DFT results

BaPbCr2O5 (P4/nmm, No. 129) / r²SCAN+U / net magnetization: 0.00 μ_B/atom